Simulation summary

Task: estimate the GGA-PBEsol result for B2 NiTi (Pm-3m) (at 8 GPa).
Answer: electronic DOS in a window of about ±0.2 eV centered on the Fermi energy 1.309 states/eV per atom and Fermi velocity averaged over the Fermi surface 3.605 10⁵ m/s

Task: estimate the r2SCAN+rVV10 result for Mo3VS8 (P63/mmc).
Answer: mass density 4.643 g/cm^3, mean nearest-neighbour distance 2.370 Å, cell parameter a 6.365 Å and lattice parameter c 12.14 Å

Task: estimate the GGA-PBEsol result for PdAg (Pmmn).
Answer: compression modulus 158 GPa

Q: What does B3PW91 give for ScB3N4 (P-43m) (P-42m order)?
A: The median optical transition energy is 10.37 eV.

Q: What does HSE give for Rb2CaSn2Se4 (C2/m)?
A: The mass density is 4.323 g/cm^3, the mean nearest-neighbour distance is 2.857 Å, the cell parameter a is 17.85 Å, the lattice constant b is 4.213 Å, the lattice parameter c is 8.814 Å and the conventional unit-cell parameter β is 117.7 degrees.

Task: estimate the PET-OMat-S (machine-learned potential) result for CuTa2O6 (copper(II) tantalate) (P4_2/mnm) (-4.5% uniaxial strain along [110]).
Answer: strain energy Es 12.18 meV per atom and uniaxial stress (+ tensile, − compressive) -9.482 GPa

Task: estimate the GGA-PBEsol result for Co4Pd3Ni (Immm).
Answer: magnetic moment per atom 1.11 μ_B/atom

Q: What does PET-MAD-S 1.6 (machine-learned potential) give for Ag3Al5 (Pmmm) (remark: without LO-TO splitting)?
A: The highest-frequency Γ mode without LO–TO splitting is 304 cm⁻¹.